Simulation summary

the stannite-type CuZn2InSe4(102) surface was studied in DFT-r2SCAN, where its specific surface energy equals 0.44 J/m^2. Within DFT-r2SCAN, the (112) surface of AlAsO4 (I-4) is found to have a specific surface energy of 1.22 J/m^2. Within DFT-r2SCAN, the tetragonal TlCu4S3(001) surface (P4/mmm) is found to have a specific surface energy of 0.21 J/m^2. The (111) surface of BiInS2 (Cmcm) was studied in DFT-r2SCAN, where its specific surface energy equals 0.19 J/m^2. Within DFT-r2SCAN, the monoclinic Ca2Cu2Si(110) surface (C2/c) is found to have a specific surface energy of 0.82 J/m^2. Within DFT-r2SCAN, the monoclinic CaW3O9(10-2) surface (P21/m) is found to have a specific surface energy of 0.88 J/m^2. Within r2SCAN+rVV10, the monoclinic Zn2HfO4(100) surface (C2/m) is found to have a specific surface energy of 0.76 J/m^2. Within DFT-r2SCAN, the orthorhombic Sr2AuN(011) surface (Cmcm) is found to have a specific surface energy of 0.61 J/m^2. the trigonal BaBi2O6(10-11) surface (P-31m) was studied in r2SCAN+rVV10, where its specific surface energy equals 0.83 J/m^2. The (001) surface of Cu2CdSiTeS3 (Cm) was studied in DFT-r2SCAN (remark: may be polar), where its specific surface energy equals 0.83 J/m^2. Within r2SCAN+rVV10, the hexagonal Hf2Fe3Si(11-20) surface (P63/mmc) is found to have a specific surface energy of 2.85 J/m^2. Within DFT-r2SCAN, the tetragonal Li2NiGe2(110) surface (P4/mbm) (no spin) is found to have a specific surface energy of 0.77 J/m^2. the monoclinic AgCuGa2Te2Se2(11-1) surface (C2) was studied in r2SCAN+rVV10, where its specific surface energy equals 0.50 J/m^2. the triclinic AgMnF6(111) surface (P-1) was studied in r2SCAN+U, where its specific surface energy equals 0.34 J/m^2. the monoclinic GeI2Br2(31-2) surface (C2/c) was studied in r2SCAN+rVV10, where its specific surface energy equals 0.12 J/m^2. Within DFT-r2SCAN, the (013) surface of Sc2Au (Pnma) is found to have a specific surface energy of 1.55 J/m^2.